compound, space group, case, functional, remark, result, expt.
orthorhombic Hg₃Se₂Te, Pmm2, "aluminum substitutional on mercury (Al_Hg) (site 4 of 4), 1 out of 12", mBEEF, doubtful, substitution energy -1.2 eV, -
rhombohedral IrNiGe₂Si₂, R3̄m, "bismuth substitutional on germanium (Bi_Ge), 1 out of 8", r²SCAN, -, lattice constant a 3.987 Å; lattice constant c 20.63 Å; mean distance from the doped site to its 4 nearest neighbours 2.631 Å; change in volume per atom 3.752 %, -
trigonal AlNbCN, P3m1, "neutral niobium vacancy defect (Vac_Nb) (next to 4 C), simulation box of 36 atoms", N12, -, density of states within about 0.4 eV of the Fermi level 0.334 states/eV per atom, -
monoclinic Ga₂AlBAs₄(010) surface, Cm, 7.7 Å thick, optPBE-vdW, -, electron affinity 4.4 eV, -
Nb2Mo2AlC3, P63/mmc, -, PBEsol, -, bulk modulus 239 GPa, -
Mo2ReSSe5, Cm, "sheet, 1 layer", r2SCAN+D3(BJ), -, cleavage energy 0.5 J/m2, -
monoclinic NbMo₂SSe₅, Cm, "isolated sheet, 1L", r2SCAN+D3(BJ), -, mean distance to the nearest neighbour 2.493 Å; height between the outermost atoms 3.383 Å; lattice constant a 3.353 Å; lattice constant b 17.39 Å, -
hexagonal MgCo₆SbAs₃, P6̄m2, -, r2SCAN+rVV10, -, density of states within about 0.4 eV of the Fermi level 0.538 states/eV per atom; spin polarisation near the Fermi level -5.52 %; largest spin moment on one atom 1.232 μB, -
FePt2Ni, P4/mmm, "Cu substituting for Fe, 1 in 8", r²SCAN, -, lattice constant a 3.854 Å; lattice constant c 3.631 Å; mean distance from the doped site to its 12 nearest neighbours 2.687 Å; change in volume per atom -0.336 %, -
cubic YRuGa₃, Pm3̄m, "zinc substitutional on gallium (Zn_Ga) (10-fold site), 1 out of 18", r²SCAN, -, density of states within about 0.4 eV of the Fermi level 0.414 states/eV per atom, -
tetragonal V₃B₂, P4/mbm, "lead substitutional on vanadium (Pb_V) (6-fold site), 1 out of 18", PET-OMat-S (machine-learned potential), -, substitution energy 6.7 eV, -
orthorhombic CdSeO₄(100) surface, Pmn2₁, 6.6 Å thick, HSE06@PBE, -, theoretical smallest direct gap 4.489 eV, -
hexagonal Mg₃NiIn₃Ge₂(101̄0) surface, P6̄2m, 18.8 Å thick, OFR2, -, density of states within about 0.2 eV of the Fermi level 0.308 states/eV per atom, -
monoclinic SnGe₆Se₃Te₄, Cm, "neutral selenium vacancy defect (Vac_Se) (site 1 of 3), 42-atom host supercell, chemical potentials taken from the elemental phases", MACE-MPA-0 (machine-learned potential), doubtful: it includes the strain energy of another functional's geometry, formation energy 2.2 eV, -
boron carbide (B₁₃C₂), -, -, HSE12s, -, density of states within about 0.4 eV of the Fermi level 0.190 states/eV per atom, -
hexagonal HfAuAl(112̄0) surface, P6₃/mmc, 4.4 Å thick, r²SCAN, -, mean distance to the nearest neighbour 2.794 Å; distance between the film's outermost nuclei 2.828 Å; shortest distance between two atoms 2.784 Å, -
monoclinic Mo₉Pt₂Ag, P2/m, "neutral antisite platinum on the molybdenum sublattice (Pt_Mo) (site 1 of 4), simulation box of 24 atoms", r²SCAN, -, density of states within about 0.4 eV of the Fermi level 0.731 states/eV per atom, -
trigonal Hf₃Co₂Cu₃, P31m, -, r2SCAN+rVV10, -, density of states within about 0.4 eV of the Fermi level 0.716 states/eV per atom, -
Zn2HfO4, Pbam, "(010) surface, 4.8 Å film", HSE06, -, electron affinity 2.3 eV, -
HfTaVC2, R3m, "B substituting for C (next to 3 Ta and 3 V), 1 in 14", HISS, -, density of states within about 0.4 eV of the Fermi level 0.375 states/eV per atom, -
AgCl, P42/mnm, "(100) surface, 3.5 Å film", HSE06, -, ionization energy 6.3 eV, AgCl (Fm-3m): ionisation energy 7.55 eV (UPS)
monoclinic Fe₂Pt₂PdMn₂Ni, C2/m, -, SOGGA, -, density of states within about 0.4 eV of the Fermi level 1.110 states/eV per atom; spin polarisation near the Fermi level -14.62 %; largest spin moment on one atom 3.154 μB, -
orthorhombic Sc₄ZrN₅(010) surface, Immm, 6.7 Å thick, HSE06, -, theoretical band gap 0.0 eV, -
hexagonal Ag₃Al(112̄0) surface, P6̄m2, 4.3 Å thick, HISS, doubtful: it includes the strain energy of another functional's geometry, surface energy 1.1 J/m2, -
monoclinic NbCr₂Se₆, C2/m, "neutral boron in an interstitial position (Bᵢ), simulation box of 27 atoms", LDA, -, density of states within about 0.4 eV of the Fermi level 0.469 states/eV per atom; spin polarisation near the Fermi level 42.56 %; net spin moment of the cell 15.92 μB; largest spin moment on one atom 2.942 μB, -
orthorhombic CuFe₂S₃(010) surface, Pnma, 4.8 Å thick, PBEsol, -, density of states within about 0.2 eV of the Fermi level 0.625 states/eV per atom, -
orthorhombic K₂PtI₂Br₂, Cmmm, -, MACE-MPA-0+D3(BJ) (machine-learned potential), -, bulk modulus 11 GPa, -
tetragonal Ti₅Mo₃(110) surface, P4/mmm, 11.2 Å thick, HSE06, doubtful: it includes the strain energy of another functional's geometry, surface energy 2.2 J/m2, -
tetragonal In₂GaAs₂Sb(100) surface, I4̄m2, 4.3 Å thick, PBEsol, -, surface energy 0.4 J/m2, -
trigonal CsCu₃O₂, P3̄m1, "platinum substitutional on copper (Pt_Cu), 11.1% Pt doping", r2SCAN+rVV10, "doubtful: the moment doesn't fit the electron count, so bands are partly filled on this k-mesh", net spin moment of the cell 0.825 μB; largest spin moment on one atom 0.221 μB, -
hexagonal Pd₆InBi₂, P6̄2m, -, HSE06, -, density of states within about 0.2 eV of the Fermi level 0.149 states/eV per atom, -
monoclinic Ag₂GeSeTe₂, Cm, "lead substitutional on germanium (Pb_Ge), 1 out of 6", HSE06, -, substitution energy 0.2 eV, -